formula & symmetry & theory & result \\
\hline
orthorhombic CdHgSSe & Pmm2, orthorhombic & r2SCAN & elastic Debye temperature 168.6 K \\
rhombohedral InNO₃ & R3m, rhombohedral & PBEsol & elastic Debye temperature 151.5 K; hole mass (harmonic mean over directions) 1.513 m_e \\
monoclinic ZrSi₃O₈ & P2/m, monoclinic & r2SCAN+D3(BJ)-ATM & elastic Debye temperature 962.5 K \\
rhombohedral CdBe₃SSe₃ & R3m, rhombohedral & PBEsol & elastic Debye temperature 351.4 K \\